Computed values

reaction ScCp2Cl(g) + 4 Al(CH3)3(g) + H2(g) → Al3Sc(s) + AlCl(g) + 2 CpH(g) + 12 CH3(g) / rev-vdW-DF2 (remark: this method missed its lab check, putting depositions too far uphill) / electronic reaction energy: 24.30 eV / reaction free energy with each gas at 1 bar (200 °C): 17.55 eV / reaction free energy with each gas at 1 bar (300 °C): 16.34 eV / reaction free energy with each gas at 1 bar (400 °C): 15.15 eV
amorphous Ga-Zn oxide (Ga:Zn = 5:1), O vacancy holding one H (charge 0; as H on metal; the missing O was bonded to 3 Ga; nearest metals Ga at 1.9 Å, Ga at 1.9 Å, Ga at 2.0 Å, Ga at 3.6 Å and Zn at 3.7 Å) / HSE06 on r2SCAN geometries (remark: not checked against measurements; a learned potential made the glass; this form is never the stable one in HSE06) / standard deviation of the whole ESR pattern from In, Ga and H hyperfine splittings: 69.8 mT / standard deviation of the whole ESR pattern from In, Ga and H hyperfine splittings (without the nucleus that adds most): 48.3 mT / participation ratio of the spin (as a share of a cell of about 170 atoms): 0.038
gaseous SiMe(OH)2, name: dihydroxo(methyl)silicon / r2SCAN-D4//ωB97X-D3(BJ) (remark: not checked against measurements) / vertical ionization energy: 7.70 eV / adiabatic ionization energy: 6.44 eV / vertical electron affinity: 0.28 eV / adiabatic electron affinity: 0.86 eV / anion vertical detachment energy: 1.42 eV
aqueous cleavage of the Si-O bond of Si(OH)2-O in the ring Si(OH)2O(Si(OH)2O)3 (a cluster model of SiO2) by water (helped by H3PO4), with 3 extra explicit water molecules and 1 M etchant, via an associative route other than the lowest route identified / LC-ωPBE-D3(BJ)/SMD//B3LYP-D4 (remark: this method missed its lab check) / Gibbs energy barrier at 25 °C (largest rise from the reactants or any minimum reached first): 89.1 kJ/mol